Simulation summary

| Formula | Symmetry | Functional | Bulk modulus K [GPa] |
|---|---|---|---|
| RbCd2MnO4(OH)4 | P-1 | r²SCAN | 28 |